Calculations on CuIn2 (R3m, no. 160) with PBE yield a formation energy of 0.12 eV/atom.

With MACE-MPA-0 (machine-learned potential), we obtain for CaGaAlTe4 (I222, no. 23) a formation energy of -0.74 eV/atom.

Calculations on WCoSi (Amm2) with PBE yield a formation energy of -0.30 eV/atom.

With MACE-MPA-0 (machine-learned potential), we obtain for Ba2Sn3 (Immm, no. 71) a formation energy of -0.59 eV/atom.

With PBEsol+D3(BJ), we obtain for KIF4 (I4/mcm) (remark: doubtful: it includes the strain energy of another functional's geometry) a formation energy of -2.06 eV/atom.

Calculations on ScCd4 (I4/m, no. 87) with AM05 (remark: doubtful: it includes the strain energy of another functional's geometry) yield a formation energy of -0.12 eV/atom.

Calculations on AuCdGe8 (Cmmm, no. 65) with PBEsol yield a formation energy of 0.16 eV/atom.

With LDA, we obtain for HfSiGeO6 (P2, no. 3) a formation energy of -2.84 eV/atom.

Calculations on SnGe3Se4 (Pm, no. 6) with rev-vdW-DF2 yield a formation energy of -0.30 eV/atom.

With PBEsol, we obtain for VW2Mo3C6 (P3m1, no. 156) a formation energy of -0.24 eV/atom.

With SCAN, we obtain for SnGeSeTe (P4/mmm) (remark: doubtful: it includes the strain energy of another functional's geometry) a formation energy of -0.11 eV/atom.

With PBEsol, we obtain for MoMnO4 (Cmmm) a formation energy of -1.93 eV/atom. Experimentally, MoMnO4 (C2/m) has a formation enthalpy of -1192 kJ/mol, or -2.059 eV/atom (298 K).

With rev-vdW-DF2, we obtain for WHfS4 (P-6m2, no. 187) a formation energy of -1.16 eV/atom.

Calculations on V4Ru11Ge5 (R-3m, no. 166) with PBE yield a formation energy of -0.24 eV/atom.

Calculations on CaAl2ZrO6 (R32, no. 155) with SCAN yield a formation energy of -3.46 eV/atom.

With SevenNet-l3i5+D3(BJ) (machine-learned potential), we obtain for LaYAl2O6 (P4/mmm, no. 123) a formation energy of -3.37 eV/atom.

With PBE, we obtain for RuCoH3 (Cmcm, no. 63) a formation energy of 0.23 eV/atom.

With r2SCAN, we obtain for SnPtTe4 (P2/m, no. 10) (remark: doubtful: it includes the strain energy of another functional's geometry) a formation energy of -0.27 eV/atom.

Calculations on RbNaMg2F6 (P4/mmm) with PBEsol yield a formation energy of -3.25 eV/atom.

Calculations on ZrNbCN (P4/mmm, no. 123) with rev-vdW-DF2 yield a formation energy of -1.16 eV/atom.

With PET-OMAD-S (machine-learned potential), we obtain for Hf2GeSiTe8 (Pmmm, no. 47) a formation energy of -0.19 eV/atom.

With PBEsol, we obtain for BaSr2O3 (P-3m1) (P3m1 order with 17% unlike pairs) a formation energy of -2.75 eV/atom.

With PBE, we obtain for In4Ga4Sb3As5 (P3m1) a formation energy of -0.19 eV/atom.

With PBE+U, we obtain for LiMnTiO4 (C2/c) a formation energy of -2.74 eV/atom.

With PBE, we obtain for LaSn2TaO6 (C2/m) (remark: doubtful: it includes the strain energy of another functional's geometry) a formation energy of -2.26 eV/atom.

With rSCAN, we obtain for RuIrPtNi (Pmmm) (remark: doubtful: it includes the strain energy of another functional's geometry) a formation energy of 0.12 eV/atom.

Calculations on LiAgF2 (I-42d, no. 122) with SevenNet-0+D3(BJ) (machine-learned potential) (remark: doubtful: it relaxed to a cell whose proportions differ from the given one's by over 8%) yield a formation energy of -1.90 eV/atom.

Calculations on InScN2 (C2/m, no. 12) with PBEsol yield a formation energy of -0.94 eV/atom.

Calculations on SnGeSi2O8 (Immm, no. 71) with PBEsol (remark: doubtful: it includes the strain energy of another functional's geometry) yield a formation energy of -2.15 eV/atom.

Calculations on WMoSe4 (P-6m2, no. 187) with optB88-vdW yield a formation energy of -0.57 eV/atom.

With PBEsol, we obtain for GaAl6As6Sb (R3m, no. 160) (remark: doubtful: it includes the strain energy of another functional's geometry) a formation energy of -0.37 eV/atom.

Calculations on Zr3Ge3N8 (R3, no. 146) with PET-OMAD-S (machine-learned potential) yield a formation energy of -0.75 eV/atom.